Computed values

[HSE06 on r²SCAN geometries] amorphous InGaZnO4 (cooled at 270 K/ps), Zn atom (neighbours O at 2.06, 2.08, 2.26 and 2.31 Å; H at 1.67 Å; nearest metal Zn at 3.14 Å; 1.67 Å from the defect) at an O vacancy holding two H (charge 0; as two H on metals; the missing O was bonded to 2 In and 2 Zn; nearest metals Zn at 1.8 Å, Zn at 2.0 Å, In at 2.2 Å, Ga at 3.4 Å and Ga at 3.5 Å) (remark: such values missed their lab check; a learned potential made the glass; includes a lasting rearrangement of the glass): ⁶⁷Zn quadrupolar coupling constant C_Q = -19.4 MHz, quadrupolar asymmetry parameter ηQ = 0.38
[LAK on r²SCAN geometries] In-Zn-O in the amorphous phase (In:Zn at. ratio 1:5), Zn atom (bonded to 4 O; 3.89 Å from the defect) at an O vacancy holding one H (charge +1; as H on metal; the missing O was bonded to 4 Zn; nearest metals Zn at 2.0 Å, Zn at 2.1 Å, Zn at 2.2 Å, Zn at 2.6 Å and Zn at 3.6 Å) (remark: such values missed their lab check; a learned potential made the glass; includes a lasting rearrangement of the glass): ⁶⁷Zn quadrupolar coupling constant C_Q = -24.1 MHz
[LAK on r²SCAN geometries] amorphous 2:1:2 indium-gallium-zinc oxide, Zn atom (bonded to 4 O; 2.67 Å from the defect) at interstitial H (charge -1; as a hydroxyl; nearest metals In at 2.6 Å, Zn at 2.7 Å, In at 2.7 Å, In at 2.7 Å and In at 2.8 Å) (remark: such values missed their lab check; a learned potential made the glass; it may ionize in a larger cell; metals trap two of the electrons, and in HSE06 such forms are almost never as stable as charge +1; includes a lasting rearrangement of the glass): ⁶⁷Zn quadrupolar coupling constant C_Q = -28.0 MHz
[LAK on r²SCAN geometries] amorphous In-Ga-Zn oxide (In:Ga:Zn = 1:3:6), Zn atom (neighbours O at 1.98, 2.00 and 2.05 Å; H at 1.62 Å; nearest metal Zn at 3.00 Å; 1.62 Å from the defect) at an O vacancy holding one H (charge -1; as H on metal; the missing O was bonded to 1 Ga and 2 Zn; nearest metals Ga at 1.5 Å, Zn at 1.7 Å, Zn at 1.8 Å, Zn at 2.7 Å and Ga at 3.3 Å) (remark: such values missed their lab check; a learned potential made the glass; metals trap two of the electrons, and in HSE06 such forms are almost never as stable as charge +1): ⁶⁷Zn quadrupolar coupling constant C_Q = 18.3 MHz, quadrupolar asymmetry parameter ηQ = 0.45